Simulation summary

Task: estimate the HSE06+D3(BJ) result for a sheet of ZrSnS2Te2 [Pm] (2 layers).
Answer: computed band gap 0.00 eV

Task: estimate the BEEF-vdW result for CaMgIn [#129] (remark: doubtful).
Answer: density of states within about 0.2 eV of the Fermi level 0.483 states/eV per atom

Task: estimate the HSE06 result for Cu4BiP10 [R3m].
Answer: density of states within about 0.4 eV of the Fermi level 0.150 states/eV per atom

Task: estimate the r2SCAN result for a (001)-oriented TaRh surface [#129] (11.9 Å film).
Answer: surface energy 3.02 J/m2

Q: What does HSE06 give for neutral S on the Tl site (S_Tl) in Fe2TlS2 [#139] (25-atom cell, from the pure elements) (remark: doubtful: it includes the strain energy of another functional's geometry)?
A: The formation energy is 0.48 eV.

Q: What does r2SCAN give for the (001) surface of Sc6Ru5Co [Immm] (13.4 Å film)?
A: The work function is 4.12 eV.

Task: estimate the HSE06 result for neutral Pd on the Au site (Pd_Au) in PdAu2Ag5 [#55] (32-atom cell).
Answer: density of states within about 0.4 eV of the Fermi level 0.229 states/eV per atom

Q: What does SevenNet-l3i5 (machine-learned potential) give for YAgOSe [#166]?
A: The shear modulus (Hill average) is 29.21 GPa, the Young's modulus (Hill average) is 78.44 GPa, the elastic constant C11 is 119.3 GPa, the elastic constant C12 is 70.70 GPa, the elastic constant C13 is 65.22 GPa and the elastic constant C33 is 109.7 GPa.

Task: estimate the r2SCAN result for the (10-10) surface of MgCuSb [P63mc] (7.5 Å film).
Answer: density of states within about 0.2 eV of the Fermi level 0.182 states/eV per atom

Q: What does r2SCAN give for the (001) surface of BaPt4In6 [I-42m] (10.0 Å film) (remark: doubtful)?
A: The density of states within about 0.2 eV of the Fermi level is 0.640 states/eV per atom.

Task: estimate the PBEsol result for a (11-20)-oriented CdHgZn3Te5 surface [#160] (6.6 Å film).
Answer: ionization potential 5.17 eV

Task: estimate the HSE06 result for O-site N (N_O) (4-fold site) in Ba2Sc2O5 [#8] (1 in 20).
Answer: computed widest gap near the Fermi level 2.393 eV, computed gap between filled and empty levels 2.393 eV, net spin moment of the cell 1 μB and largest spin moment on one atom 0.715 μB

Task: estimate the r²SCAN+D3(BJ) result for a free-standing 2D crystal of ε-indium monoselenide [#187] (3 layers).
Answer: electron effective mass 0.16 m_e

Task: estimate the HSE06 result for the (100) surface of Ta2WTiC4 [I-4m2] (11.0 Å film).
Answer: work function 3.64 eV

Task: estimate the r2SCAN result for Sb-site Te (Te_Sb) in permingeatite (Cu3SbSe4) (1 in 4).
Answer: lattice constant a 5.673 Å, lattice constant c 11.32 Å, mean distance from the doped site to its 4 nearest neighbours 2.712 Å and change in volume per atom 0.526 %

Task: estimate the AM05 result for Ni-site Fe (Fe_Ni) in CuAl2-type Ta2Ni [#140] (1 in 8) (remark: doubtful: it includes the strain energy of another functional's geometry).
Answer: substitution energy 0.12 eV